Simulation summary

TaK3Se4 (Pnma) | HSE | theoretical direct gap E_g^dir: 3.05 eV
GeSiS3 (P21/c) | HSE | theoretical direct gap E_g^dir: 3.10 eV | theoretical E_g^SOC: 3.08 eV
ZnAl2O4 spinel (Fd-3m) | r²SCANh | theoretical direct gap E_g^dir: 5.79 eV | crystal density: 4.65 g/cc | signed distance to the hull of all other phases (positive above): -67 meV/atom; vs measured: density = 4.62 g/cm³ (gahnite, 298 K)
Ga2Cu2Te3Se (C2) | HSE | theoretical direct gap E_g^dir: 1.28 eV | theoretical E_g^SOC: 1.09 eV
Zn4OF6 (P42/nmc) | r²SCAN | theoretical direct gap E_g^dir: 3.67 eV
BiSb3S6 (Pmc21) | HSE | theoretical direct gap E_g^dir: 1.77 eV | theoretical E_g^SOC: 1.48 eV
HfCl4 (hafnium(IV) chloride) (P2/c) | r²SCAN+rVV10 | theoretical direct gap E_g^dir: 4.34 eV
MgHfO3 (magnesium hafnate) (R3c) | HSE | theoretical direct gap E_g^dir: 6.93 eV | crystal density: 7.32 g/cc | signed distance to the hull of all other phases (positive above): 29 meV/atom